First-principles data

| formula | case | functional | remark | surface-normal component of the infrared intensity per cell [km/mol] |
|---|---|---|---|---|
| low-cristobalite SiO<sub>2</sub>(101) (single-silanol coverage: 4.9 nm⁻²) | band of the S-H stretch of weakly hydrogen-bonded SH bonded to Mo (one mode per cell) at the reacting site after the step O-MoOCl3* + H2S → O-MoOCl2(SH)* + HCl (earlier: MoOCl4 binds at O-H and loses Cl as HCl), 1.6 nm² cell | DFT-PBEsol | not checked against measurements; the product may have lower forms | 5.2 |